Relaxed structures from a DFT study of interstitial He at the Lomer edge dislocation in C (Fd-3m)

They can include metastable forms and reference structures, such as a clean host or a free molecule. Learned potentials proposed many of the starting structures, and made any amorphous part.

The defect in the dipole's cell (C560He, charge +2), relaxed in r2SCAN:
561
Lattice="12.608 -12.6352 -1.2587 12.6073 12.6352 1.2585 0 0 10.0687" pbc="T T T"
C 12.609 -11.268 -0.001
C 13.982 -10.376 -0.001
C 11.472 -10.329 -0.001
C 12.912 -7.661 -0.002
C 15.447 -7.685 -0.001
C 7.976 -7.56 -0.002
C 10.44 -7.624 -0.002
C 11.691 -6.753 -0.001
C 14.193 -6.767 -0.001
C 16.753 -6.78 0
C 6.724 -6.729 0.001
C 9.227 -6.735 0
C 5.478 -4.229 -0.001
C 7.961 -4.23 -0.002
C 10.399 -4.13 -0.002
C 12.866 -4.066 -0.002
C 15.41 -4.03 -0.001
C 18.013 -3.975 0.002
C 20.644 -3.975 0.002
C 6.722 -3.433 0.001
C 4.306 -3.304 0.001
C 9.136 -3.303 0
C 11.56 -3.187 0
C 14.064 -3.143 0
C 16.645 -3.085 0.001
C 22.014 -3.086 0.001
C 19.329 -3.013 0.009
C 5.92 -0.848 0
C 7.52 -0.848 -0.001
C 0.981 -0.469 0
C 3.494 -0.545 0
C 9.947 -0.545 -0.002
C 12.46 -0.469 -0.002
C 14.993 -0.416 -0.001
C 23.665 -0.417 -0.001
C 17.594 -0.3 0.001
C 21.065 -0.301 0.001
C 12.467 -12.155 1.258
C 14.067 -9.481 1.257
C 11.563 -9.436 1.256
C 12.87 -8.558 1.257
C 15.414 -8.598 1.258
C 10.403 -8.495 1.257
C 6.72 -5.896 1.256
C 9.224 -5.889 1.256
C 11.689 -5.871 1.256
C 14.191 -5.859 1.257
C 16.752 -5.852 1.258
C 19.329 -5.847 1.258
C 5.468 -5.064 1.259
C 7.977 -5.064 1.259
C 10.44 -4.999 1.258
C 12.912 -4.963 1.258
C 15.446 -4.943 1.258
C 18.032 -4.905 1.259
C 6.72 -2.625 1.258
C 4.373 -2.438 1.259
C 9.066 -2.438 1.257
C 11.466 -2.295 1.256
C 13.977 -2.249 1.257
C 16.579 -2.179 1.258
C 22.078 -2.18 1.258
C 19.328 -2.074 1.258
C 5.634 -1.676 1.259
C 7.807 -1.675 1.259
C 3.312 -1.433 1.259
C 10.13 -1.432 1.258
C 12.605 -1.356 1.258
C 15.139 -1.303 1.258
C 23.522 -1.303 1.258
C 17.771 -1.182 1.258
C 20.89 -1.182 1.258
C 5.166 1.19 1.258
C 8.274 1.19 1.258
C 2.534 1.313 1.258
C 10.907 1.312 1.257
C 13.442 1.366 1.257
C 15.916 1.444 1.258
C 22.743 1.445 1.257
C 18.243 1.683 1.255
C 20.417 1.684 1.255
C 6.722 2.075 1.258
C 3.976 2.187 1.258
C 9.467 2.186 1.259
C 12.07 2.258 1.259
C 14.581 2.305 1.26
C 16.983 2.447 1.259
C 21.679 2.447 1.257
C 19.331 2.634 1.258
C 5.427 4.906 1.258
C 8.015 4.906 1.258
C 10.603 4.949 1.258
C 13.138 4.972 1.258
C 15.61 5.01 1.258
C 18.073 5.075 1.257
C 6.722 5.849 1.258
C 9.298 5.855 1.259
C 11.858 5.867 1.259
C 14.361 5.881 1.26
C 16.826 5.9 1.26
C 15.649 8.505 1.258
C 10.639 8.604 1.259
C 13.183 8.567 1.259
C 14.49 9.446 1.259
C 11.987 9.49 1.259
C 12.608 -11.268 2.515
C 13.982 -10.376 2.516
C 11.472 -10.329 2.515
C 12.912 -7.662 2.515
C 15.447 -7.686 2.516
C 7.976 -7.56 2.514
C 10.44 -7.624 2.514
C 11.691 -6.753 2.516
C 14.193 -6.767 2.516
C 16.753 -6.781 2.516
C 6.724 -6.729 2.517
C 9.227 -6.735 2.517
C 5.478 -4.23 2.516
C 7.961 -4.23 2.515
C 10.399 -4.13 2.515
C 12.866 -4.066 2.515
C 15.411 -4.029 2.515
C 18.015 -3.969 2.516
C 20.642 -3.969 2.516
C 6.722 -3.433 2.518
C 4.306 -3.304 2.518
C 9.137 -3.303 2.517
C 11.561 -3.187 2.517
C 14.065 -3.143 2.516
C 16.648 -3.084 2.516
C 22.011 -3.085 2.516
C 19.329 -2.995 2.516
C 5.92 -0.848 2.517
C 7.52 -0.848 2.517
C 0.98 -0.47 2.517
C 3.493 -0.545 2.517
C 9.947 -0.545 2.516
C 12.461 -0.469 2.515
C 14.995 -0.418 2.515
C 23.662 -0.418 2.516
C 17.605 -0.304 2.515
C 21.054 -0.305 2.515
C 4.998 0.312 2.517
C 8.444 0.312 2.517
C 2.392 0.428 2.517
C 11.051 0.427 2.517
C 13.586 0.479 2.517
C 16.1 0.555 2.517
C 22.561 0.555 2.516
C 18.53 0.856 2.516
C 20.131 0.856 2.515
C 6.721 2.999 2.516
C 4.042 3.091 2.516
C 9.4 3.09 2.516
C 11.983 3.152 2.516
C 14.487 3.197 2.516
C 16.913 3.313 2.515
C 21.745 3.314 2.514
C 19.329 3.442 2.515
C 5.41 3.973 2.517
C 8.034 3.973 2.517
C 10.637 4.036 2.517
C 13.182 4.075 2.518
C 15.651 4.14 2.518
C 18.089 4.239 2.517
C 20.573 4.239 2.517
C 16.824 6.746 2.516
C 9.298 6.783 2.517
C 11.858 6.774 2.517
C 14.36 6.763 2.517
C 15.612 7.635 2.518
C 8.019 7.73 2.518
C 10.605 7.691 2.517
C 13.14 7.67 2.518
C 14.582 10.339 2.517
C 12.072 10.385 2.517
C 13.446 11.278 2.517
C 12.468 -12.155 3.774
C 14.067 -9.481 3.774
C 11.564 -9.436 3.773
C 12.87 -8.558 3.774
C 15.414 -8.598 3.775
C 10.404 -8.493 3.773
C 6.72 -5.896 3.773
C 9.224 -5.889 3.773
C 11.689 -5.871 3.773
C 14.191 -5.859 3.773
C 16.752 -5.852 3.773
C 19.329 -5.847 3.774
C 5.468 -5.064 3.776
C 7.978 -5.064 3.776
C 10.44 -4.999 3.775
C 12.912 -4.963 3.775
C 15.446 -4.943 3.774
C 18.032 -4.905 3.774
C 6.72 -2.625 3.775
C 4.373 -2.438 3.776
C 9.066 -2.438 3.774
C 11.466 -2.295 3.773
C 13.977 -2.249 3.773
C 16.579 -2.179 3.773
C 22.078 -2.18 3.774
C 19.328 -2.074 3.773
C 5.634 -1.676 3.776
C 7.807 -1.675 3.776
C 3.312 -1.433 3.776
C 10.13 -1.432 3.776
C 12.605 -1.356 3.775
C 15.139 -1.303 3.775
C 23.522 -1.303 3.775
C 17.771 -1.182 3.774
C 20.89 -1.182 3.774
C 5.166 1.19 3.775
C 8.274 1.19 3.775
C 2.534 1.313 3.775
C 10.907 1.312 3.774
C 13.442 1.366 3.774
C 15.916 1.444 3.773
C 22.743 1.445 3.772
C 18.243 1.683 3.774
C 20.417 1.684 3.774
C 6.722 2.075 3.776
C 3.976 2.187 3.775
C 9.467 2.186 3.776
C 12.07 2.258 3.776
C 14.581 2.305 3.776
C 16.983 2.447 3.776
C 21.679 2.447 3.774
C 19.331 2.634 3.775
C 5.426 4.906 3.775
C 8.015 4.906 3.775
C 10.603 4.948 3.775
C 13.138 4.972 3.775
C 15.61 5.009 3.774
C 18.073 5.075 3.773
C 6.722 5.848 3.775
C 9.298 5.854 3.775
C 11.859 5.866 3.776
C 14.361 5.88 3.776
C 16.826 5.9 3.776
C 15.649 8.505 3.775
C 10.638 8.605 3.775
C 13.182 8.567 3.775
C 14.49 9.446 3.776
C 11.986 9.49 3.776
C 12.609 -11.268 5.032
C 13.982 -10.376 5.033
C 11.473 -10.328 5.032
C 12.912 -7.661 5.032
C 15.447 -7.686 5.033
C 7.976 -7.56 5.031
C 10.44 -7.624 5.031
C 11.691 -6.753 5.033
C 14.193 -6.767 5.033
C 16.753 -6.78 5.033
C 6.724 -6.729 5.035
C 9.227 -6.735 5.034
C 5.478 -4.23 5.033
C 7.961 -4.23 5.032
C 10.399 -4.13 5.032
C 12.866 -4.066 5.032
C 15.411 -4.03 5.031
C 18.013 -3.975 5.029
C 20.644 -3.975 5.03
C 6.722 -3.433 5.035
C 4.306 -3.304 5.035
C 9.136 -3.303 5.034
C 11.56 -3.187 5.034
C 14.064 -3.144 5.033
C 16.645 -3.085 5.032
C 22.014 -3.086 5.032
C 19.329 -3.013 5.024
C 5.92 -0.848 5.034
C 7.52 -0.848 5.034
C 0.981 -0.469 5.034
C 3.494 -0.545 5.034
C 9.947 -0.545 5.033
C 12.46 -0.469 5.032
C 14.993 -0.416 5.032
C 23.665 -0.417 5.032
C 17.594 -0.3 5.03
C 21.064 -0.301 5.029
C 4.999 0.312 5.035
C 8.444 0.312 5.034
C 2.392 0.428 5.034
C 11.051 0.427 5.034
C 13.585 0.479 5.034
C 16.097 0.557 5.032
C 22.564 0.558 5.03
C 18.528 0.856 5.036
C 20.133 0.856 5.036
C 6.721 2.999 5.033
C 4.042 3.091 5.033
C 9.4 3.09 5.033
C 11.983 3.152 5.033
C 14.487 3.198 5.033
C 16.911 3.315 5.031
C 21.747 3.317 5.03
C 19.329 3.446 5.03
C 5.41 3.973 5.034
C 8.034 3.973 5.034
C 10.637 4.036 5.034
C 13.182 4.075 5.035
C 15.65 4.141 5.034
C 18.089 4.241 5.034
C 20.573 4.241 5.033
C 16.824 6.746 5.033
C 9.298 6.783 5.032
C 11.858 6.774 5.033
C 14.36 6.763 5.033
C 15.612 7.635 5.035
C 8.019 7.73 5.032
C 10.605 7.691 5.034
C 13.14 7.67 5.035
C 14.582 10.339 5.034
C 12.072 10.385 5.033
C 13.446 11.278 5.034
C 12.468 -12.155 6.292
C 14.067 -9.481 6.291
C 11.564 -9.435 6.291
C 12.87 -8.558 6.292
C 15.414 -8.598 6.292
C 10.404 -8.493 6.292
C 6.72 -5.896 6.291
C 9.224 -5.889 6.29
C 11.689 -5.871 6.29
C 14.192 -5.859 6.291
C 16.752 -5.851 6.291
C 19.329 -5.847 6.291
C 5.468 -5.065 6.294
C 7.978 -5.064 6.293
C 10.44 -4.999 6.293
C 12.912 -4.963 6.292
C 15.447 -4.942 6.292
C 18.033 -4.906 6.291
C 6.72 -2.625 6.292
C 4.374 -2.438 6.293
C 9.066 -2.438 6.291
C 11.465 -2.295 6.291
C 13.973 -2.248 6.29
C 16.567 -2.177 6.288
C 22.091 -2.179 6.289
C 19.327 -2.115 6.263
C 5.634 -1.676 6.293
C 7.807 -1.675 6.293
C 3.312 -1.433 6.294
C 10.13 -1.432 6.293
C 12.603 -1.356 6.293
C 15.132 -1.303 6.292
C 23.528 -1.303 6.291
C 17.738 -1.179 6.28
C 20.924 -1.179 6.28
C 5.167 1.19 6.292
C 8.274 1.19 6.292
C 2.534 1.313 6.292
C 10.907 1.312 6.292
C 13.441 1.366 6.291
C 15.915 1.446 6.29
C 22.744 1.447 6.289
C 18.24 1.694 6.289
C 20.421 1.695 6.289
C 6.722 2.075 6.293
C 3.976 2.187 6.293
C 9.467 2.186 6.293
C 12.07 2.258 6.293
C 14.581 2.306 6.293
C 16.98 2.453 6.291
C 21.682 2.453 6.289
C 19.331 2.641 6.29
C 5.427 4.906 6.292
C 8.015 4.906 6.292
C 10.603 4.948 6.292
C 13.138 4.972 6.292
C 15.609 5.01 6.291
C 18.073 5.075 6.29
C 6.722 5.849 6.292
C 9.298 5.855 6.292
C 11.858 5.867 6.293
C 14.361 5.881 6.293
C 16.826 5.9 6.293
C 15.649 8.504 6.292
C 10.639 8.604 6.291
C 13.183 8.567 6.292
C 14.49 9.446 6.293
C 11.987 9.49 6.292
C 12.912 -7.661 7.549
C 15.447 -7.685 7.55
C 7.976 -7.56 7.549
C 10.44 -7.624 7.549
C 7.961 -4.23 7.549
C 10.398 -4.13 7.549
C 12.866 -4.066 7.549
C 15.411 -4.029 7.55
C 9.946 -0.545 7.55
C 12.459 -0.469 7.55
C 14.989 -0.416 7.55
C 23.669 -0.417 7.55
C 17.563 -0.281 7.55
C 21.096 -0.281 7.549
C 22.567 0.559 7.55
C 20.153 0.887 7.55
C 16.911 3.316 7.55
C 21.747 3.317 7.549
C 19.329 3.447 7.549
C 16.824 6.745 7.55
C 12.609 -11.268 7.55
C 13.982 -10.376 7.55
C 11.473 -10.328 7.55
C 11.691 -6.753 7.551
C 14.193 -6.767 7.55
C 16.753 -6.78 7.551
C 6.724 -6.729 7.552
C 9.227 -6.735 7.552
C 5.478 -4.23 7.55
C 18.014 -3.974 7.55
C 20.643 -3.974 7.55
C 6.722 -3.433 7.552
C 4.306 -3.304 7.552
C 9.136 -3.303 7.552
C 11.56 -3.187 7.551
C 14.063 -3.143 7.551
C 16.644 -3.082 7.551
C 22.015 -3.083 7.551
C 19.329 -3.016 7.551
He 19.33 -0.86 7.55
C 5.92 -0.848 7.551
C 7.52 -0.848 7.551
C 0.982 -0.469 7.551
C 3.494 -0.545 7.551
C 4.999 0.312 7.552
C 8.444 0.312 7.552
C 2.393 0.428 7.551
C 11.051 0.427 7.552
C 13.585 0.479 7.552
C 16.094 0.558 7.551
C 18.508 0.887 7.55
C 6.721 2.999 7.551
C 4.042 3.091 7.55
C 9.4 3.09 7.551
C 11.983 3.152 7.551
C 14.487 3.198 7.55
C 5.41 3.973 7.551
C 8.034 3.973 7.551
C 10.637 4.036 7.552
C 13.182 4.076 7.552
C 15.65 4.141 7.552
C 18.088 4.242 7.552
C 20.574 4.242 7.551
C 9.298 6.783 7.55
C 11.858 6.775 7.551
C 14.36 6.763 7.551
C 15.612 7.635 7.552
C 8.018 7.73 7.55
C 10.605 7.692 7.551
C 13.14 7.671 7.552
C 14.583 10.339 7.551
C 12.076 10.386 7.551
C 13.448 11.278 7.551
C 12.468 -12.155 8.809
C 14.067 -9.481 8.809
C 11.564 -9.435 8.808
C 12.87 -8.558 8.809
C 15.414 -8.598 8.809
C 10.404 -8.493 8.81
C 6.72 -5.896 8.808
C 9.224 -5.889 8.808
C 11.689 -5.871 8.808
C 14.192 -5.859 8.808
C 16.752 -5.851 8.809
C 19.329 -5.847 8.809
C 5.468 -5.064 8.811
C 7.978 -5.064 8.811
C 10.44 -4.999 8.81
C 12.912 -4.963 8.809
C 15.447 -4.942 8.809
C 18.033 -4.906 8.81
C 6.72 -2.625 8.809
C 4.374 -2.438 8.81
C 9.066 -2.438 8.808
C 11.465 -2.295 8.808
C 13.973 -2.248 8.808
C 16.567 -2.177 8.811
C 22.091 -2.178 8.812
C 19.327 -2.115 8.837
C 5.634 -1.676 8.811
C 7.807 -1.675 8.81
C 3.312 -1.433 8.811
C 10.13 -1.432 8.81
C 12.603 -1.356 8.81
C 15.132 -1.303 8.81
C 23.528 -1.303 8.81
C 17.738 -1.18 8.821
C 20.924 -1.179 8.821
C 5.167 1.19 8.809
C 8.274 1.19 8.809
C 2.534 1.313 8.809
C 10.907 1.312 8.809
C 13.441 1.366 8.809
C 15.915 1.446 8.81
C 22.744 1.447 8.809
C 18.24 1.694 8.809
C 20.421 1.695 8.809
C 6.722 2.075 8.81
C 3.976 2.187 8.81
C 9.467 2.186 8.81
C 12.07 2.258 8.811
C 14.581 2.306 8.811
C 16.98 2.453 8.813
C 21.682 2.453 8.811
C 19.331 2.641 8.812
C 5.427 4.906 8.809
C 8.015 4.906 8.809
C 10.602 4.949 8.809
C 13.138 4.972 8.809
C 15.609 5.01 8.809
C 18.073 5.075 8.809
C 6.722 5.849 8.81
C 9.298 5.855 8.81
C 11.858 5.867 8.81
C 14.361 5.881 8.811
C 16.826 5.9 8.811
C 15.649 8.504 8.81
C 10.639 8.605 8.809
C 13.183 8.567 8.81
C 14.491 9.446 8.811
C 11.988 9.49 8.81
C 4.999 0.312 10.069
C 8.444 0.312 10.069
C 2.392 0.428 10.069
C 11.051 0.427 10.069
C 13.585 0.479 10.069
C 16.097 0.557 10.071
C 22.564 0.558 10.07
C 18.528 0.856 10.064
C 20.133 0.856 10.064
C 6.721 2.999 10.068
C 4.042 3.091 10.068
C 9.4 3.091 10.068
C 11.983 3.152 10.068
C 14.487 3.198 10.068
C 16.911 3.316 10.068
C 21.747 3.317 10.068
C 19.329 3.446 10.068
C 5.41 3.973 10.068
C 8.034 3.973 10.068
C 10.637 4.036 10.069
C 13.182 4.076 10.069
C 15.65 4.141 10.071
C 18.088 4.241 10.07
C 20.573 4.241 10.069
C 16.824 6.746 10.067
C 9.298 6.783 10.068
C 11.858 6.775 10.068
C 14.36 6.763 10.068
C 15.612 7.635 10.07
C 8.018 7.73 10.069
C 10.605 7.692 10.069
C 13.14 7.671 10.069
C 14.583 10.339 10.069
C 12.076 10.386 10.068
C 13.448 11.278 10.069
